First-principles data

orthorhombic CrNiP(001) surface in Pnma, #62, 10.0-Å-thick slab | SevenNet-l3i5 (machine-learned potential) (remark: not the ground state) | surface energy per unit area: 1.66 J/m^2
orthorhombic Hf2ZrTiN2(010) surface in Amm2, #38, 11.2-Å-thick slab | DFT-HSE06 (remark: doubtful: it includes the strain energy of another functional's geometry) | surface energy per unit area: 2.41 J/m^2
Ca8Y in I4/mmm, (001) surface, 5.4 Å film | DFT-HSE06 (remark: doubtful: it includes the strain energy of another functional's geometry) | surface energy per unit area: 0.50 J/m^2
trigonal Au2Cu3InSn6(10-10) surface in P-3m1, #164, 7.4-Å-thick slab | HSE12 (remark: doubtful: it includes the strain energy of another functional's geometry) | surface energy per unit area: 0.57 J/m^2
tetragonal Cs2PbCl2Br2(100) surface in I4/mmm, #139, 8.4-Å-thick slab | r²SCAN+SOC (remark: doubtful: it includes the strain energy of another functional's geometry) | surface energy per unit area: 0.14 J/m^2
Pb3SnSe2Te2 in Cm, (010) surface, 11.0 Å film | DFT-HSE06 | surface energy per unit area: 0.30 J/m^2
tetragonal HfTa4C5(100) surface in I4/m, #87, 10.6-Å-thick slab | DFT-HSE06 (remark: doubtful: it includes the strain energy of another functional's geometry) | surface energy per unit area: 2.47 J/m^2
InSbSe3 in Pnma, (100) surface, 10.1 Å film | DFT-r2SCAN (remark: doubtful: it includes the strain energy of another functional's geometry) | surface energy per unit area: 0.26 J/m^2
tetragonal Fe2Ir3Zn(101) surface in P4/mmm, #123, 7.8-Å-thick slab | DFT-PBEsol | surface energy per unit area: 2.66 J/m^2
monoclinic ScSbO4(001) surface in P21/c, #14, 13.2-Å-thick slab | DFT (LDA) (remark: doubtful: it includes the strain energy of another functional's geometry) | surface energy per unit area: 1.66 J/m^2
tetragonal USi2(100) surface in I41/amd, #141, 7.7-Å-thick slab | DFT-HSE06 (remark: doubtful: it includes the strain energy of another functional's geometry) | surface energy per unit area: 1.60 J/m^2
tetragonal ScTi2Ga4(101) surface in I4/mmm, #139, 16.6-Å-thick slab | DFT-PBEsol | surface energy per unit area: 1.62 J/m^2